When Fe<sub>3</sub>AsO<sub>7</sub> (R3m) (ferromagnetic order) is calculated with DFT-PBE (remark: doubtful: the gap is so narrow that the bands may be crossed or inverted), the computed band gap is 0.09 eV.
We ran DFT-PBEsol on Mg<sub>2</sub>ZnO<sub>3</sub> (P-3m1) (biaxially strained by -2.4% in the (0001) plane) and found that its volume is 9.1 Å³/atom.
We ran DFT-PBEsol on Fe<sub>3</sub>Co<sub>2</sub>Ni (P4/mmm) (biaxially strained by -2.4% in the (001) plane) (remark: doubtful) and found that its longest distance from Co to its first shell of neighbours is 2.867 Å.
We ran DFT-PBE on SnSiO4 (Pmn21) (+2.4% biaxial strain in the (001) plane) and found that its lattice constant a is 3.059 Å, its lattice constant b is 9.408 Å, its lattice constant c is 4.368 Å, its density is 5.569 g/cm³, its mean distance to the nearest neighbour is 1.881 Å and its shortest distance from Si to its first shell of neighbours is 1.770 Å.
When Pb<sub>3</sub>SeTe<sub>2</sub> (C2/m) is calculated with PET-OMat-S (machine-learned potential), the formation energy is -0.46 eV/atom.
We ran DFT-PBE on ScTaN<sub>2</sub> (P6<sub>3</sub>/mmc) ([11-20], [0001] shear strain component = +2.25%) and found that its density of states within about 0.2 eV of the Fermi level is 0.016 states/eV per atom, its energy relative to the unstrained cell is 3.303 meV/atom and its shear stress is 4.318 GPa.
We ran DFT (LDA) on ZnSn<sub>5</sub>O<sub>6</sub> (P4mm) (remark: doubtful: it includes the strain energy of another functional's geometry) and found that its formation energy is -1.47 eV/atom.
We ran RPBE on a 2D slab of SnSe<sub>2</sub> (biaxial strain ε<sub>∥</sub> = +2%) and found that its computed smallest direct gap is 1.242 eV.